Calculated properties

compound & symmetry & functional & area-weighted surface energy of the Wulff shape (MLIP-relaxed slabs, no DFT relaxation) [J/m^2] & surface area share of the dominant form in the equilibrium morphology (slabs relaxed by ML potential, not DFT) [%] & equilibrium morphology flatness from MLFF-optimised slabs without DFT re-optimisation & Wulff shape elongation (MLIP-relaxed slabs, no DFT relaxation) & equilibrium morphology sphericity (slabs optimised by ML potential, not by DFT) \\
\hline
monoclinic mercuric tungstate (HgWO4) & #15 & a learned potential, on slabs that it relaxed and DFT didn't & 0.63 & 44 & 1.01 & 1.687 & 0.89 \\
trigonal palladium(II) metaarsenate (PdAs2O6) & #162 & a learned potential, on slabs that it relaxed and DFT didn't & 1.179 & 67 & 1.38 & 1 & 0.92 \\